| Crystal | Symmetry | Case | Theory | Result | measured |
|---|---|---|---|---|---|
| In2Al2Si3O10 | Fdd2 | - | r²SCAN+rVV10 | net magnetic moment μ 0.00 μB/atom | - |
| layered LiCrO2 | - | - | r²SCAN+U | ρ 4.33 g/cc; energy above the convex hull of competing phases -139 meV/atom | - |
| KCaF3 | I4/mcm | temperature: 300 | PET-OMAD, anharmonic (SCPH) (on a structure that the potential relaxed and DFT didn't) | minimum static SCPH frequency in the supercell at 300 K with a machine-learning interatomic potential -35 1/cm; static-limit frequency of the lowest-lying mode that doubles the unit cell, from SCPH at 300 K with a machine-learned force field -35 1/cm; σ^A(300 K) from SCPH using an ML potential 0.37 | - |
| SrMg3Hg | P4/nmm | - | r²SCAN, from the optical spectrum | intraband plasma frequency 4.76 eV | - |
| KNaMg2H3F3 | R-3m | - | r²SCAN+rVV10 | ρ 2.37 g/cc; energy above the convex hull of competing phases 36 meV/atom; E_coh 3.47 eV/atom | - |
| RbReO4 | I4_1/amd | - | DFT (r2SCAN) | ρ 4.31 g/cc; E_coh 5.30 eV/atom | RbReO4 (H0_4, I41/a): density = 4.99 g/cm³ |
| BiCd2VO6 | Cmc2_1 | window: 700 1400 | DFT (r2SCAN) | dS/dΩ of the strongest Raman line within 700–1400 cm⁻¹ 254.7 10⁻⁹ per cm and steradian; total Raman scattering efficiency in the 700–1400 cm⁻¹ range (excluding LO modes) 515.1 10⁻⁹ per cm and steradian; integrated intensity of the strongest Raman peak between 700 and 1400 cm⁻¹ relative to the whole spectrum 15 %; ω_max(Γ) without LO-TO splitting 870 1/cm | - |
| Mg3Hg2Ga | Pmma | - | r²SCAN, from the optical spectrum | intraband plasma frequency 8.66 eV | - |
| alpha-AlAsO4 | - | - | DFT (r2SCAN) | r2SCAN Boltzmann-transport lattice thermal conductivity κ_l along the best-conducting direction at 300 K 7.00 W/m·K; mean free path above which phonons carry half of the heat at 300 K (Boltzmann transport, r²SCAN) 33.0 nm; average lattice thermal conductivity κ_L at 300 K without isotope scattering (Boltzmann transport equation, r2SCAN) 4.65 W/m·K; 4ph scattering rate Γ_4ph normalised by the total rate for heat-carrying modes at 300 K (BTE with r2SCAN force constants) 29 % | - |
| AgScTe2 | R-3m | temperature: 600, bands: hse06, carriers: electrons, doping: 19 | r²SCAN's bands fitted to HSE06's (with spin-orbit coupling) | HSE06 band gap of the underlying bands, including spin–orbit coupling 0.73 eV | - |
| SrGeO3 | Pm-3m | - | DFT (r2SCAN) | ε_∞ (r2SCAN) 4.25 | - |
| CsLiO | Pnma | - | DFT (r2SCAN) | net magnetic moment μ 0.00 μB/atom | - |
| KCu2S2 | I4/mmm | - | DFT-PBEsol | enthalpy of formation -0.60 eV/atom | - |
| CsTaB2O6 | Cm | - | DFT (r2SCAN) | ε_∞ (r2SCAN) 3.23 | - |
| K2SnF6 | P31c | - | DFT (r2SCAN) | calculated smallest valence-to-conduction band separation at the same k-point 6.44 eV | - |
| Y2MgCBr4 | P-3m1 | - | r²SCAN+rVV10 | enthalpy of formation -1.61 eV/atom | - |
| RbBaBr3 | R3c | - | r²SCAN+rVV10 | ρ 3.53 g/cc; energy above the convex hull of competing phases 84 meV/atom; E_coh 3.75 eV/atom | - |
| SnSiO4 | I4_1/a | - | DFT (r2SCAN) | enthalpy of formation -2.26 eV/atom | - |
| Ba3P4 | Fdd2 | - | r²SCAN+rVV10 | DOS effective mass of electrons m_de 0.87 m_e; lightest principal electron mass 0.59 m_e; electron effective mass in the heaviest direction 1.17 m_e; energy separation to the next conduction band at the CBM 0.26 eV; hole density-of-states effective mass 0.91 m_e; minimum eigenvalue of the hole effective-mass tensor 0.86 m_e | - |
| BaGa2PH2 | Cm | - | DFT (r2SCAN) | energy above the convex hull of competing phases 62 meV/atom | - |
| Rb2BaO2 | P-3m1 | - | r²SCAN+rVV10 | net magnetic moment μ 0.00 μB/atom | - |
| HfNb3GaC3 | P3m1 | - | DFT (r2SCAN) | spin polarization of the current (negative for minority spin) 0.0 % | - |
| RbLiPb2Te3 | R3m | gap: own, wavelength: 589, thickness: 500 | r²SCAN+rVV10 with independent particles and r²SCAN+rVV10's gap | ion-clamped dielectric constant within the independent-particle approximation (IPA) 10.78 | - |
| Ba3In2N4 | C2/c | - | hybrid DFT (HSE06) | calculated smallest valence-to-conduction band separation at the same k-point 2.04 eV | - |